First-principles data

Formula & Symmetry & System & Method & Remark & Result \\
\hline
ZnPd2CoSc4 & R-3m, rhombohedral & neutral missing Co atom, 32-atom cell, chemical potentials of the pure elements & AM05 & doubtful: it includes the strain energy of another functional's geometry & energy of formation 1.07 eV \\
CuIrSc2 & Fm-3m, cubic & neutral Sc-on-Ir antisite defect, 32-atom cell, chemical potentials of the pure elements & vdW-DF3-opt2 & doubtful: it includes the strain energy of another functional's geometry & energy of formation 3.08 eV \\
Zn6S5Se & C222, orthorhombic & neutral missing S atom (site 1 of 3), 24-atom cell, chemical potentials of the pure elements & PET-OMAD-S+D3(BJ) (machine-learned potential) & - & energy of formation 3.89 eV \\
AlTi4SiC2 & P-6m2, hexagonal & - & DFT-PBEsol & - & bulk modulus B 159 GPa \\